Calculated properties

When ScAuPb (F-43m) is calculated with rSCAN (remark: doubtful: it includes the strain energy of another functional's geometry), the enthalpy of formation is -0.7 eV per atom.

When Hg4Mg2SeTe5 (Cm) is calculated with r2SCAN, the enthalpy of formation is -0.5 eV per atom.

We ran PBEsol on Ge2Mo5Zr (P-4m2) and found that its enthalpy of formation is -0.3 eV per atom.

We ran LDA on Ru2TiMoSi4 (Pm) (remark: doubtful: it includes the strain energy of another functional's geometry) and found that its enthalpy of formation is -0.5 eV per atom.

When Rb2SnBrI3 (Immm) is calculated with r²SCAN+D3(BJ)-ATM, the enthalpy of formation is -1.5 eV per atom.

When Ga3AlP3As (R3m) is calculated with HSE06 (remark: doubtful: it includes the strain energy of another functional's geometry), the enthalpy of formation is -0.5 eV per atom.

When MoRhTa2 (P4/mmm) is calculated with r2SCAN, the enthalpy of formation is -0.4 eV per atom.

We ran MACE-MPA-0 (machine-learned potential) on AlGeRe6 (Pm-3) and found that its enthalpy of formation is 0.2 eV per atom.

We ran PET-OMAD-S (machine-learned potential) on TeTi3 (P63/mmc) and found that its enthalpy of formation is -0.3 eV per atom.

We ran HSE06 on Ta3Ti2W (Cmmm) and found that its enthalpy of formation is 0.0 eV per atom.

We ran HSE06 on HfN3TaZr (C2/c) and found that its enthalpy of formation is -1.5 eV per atom.

When Ge3MoSiV (Cm) is calculated with PBEsol, the enthalpy of formation is -0.3 eV per atom.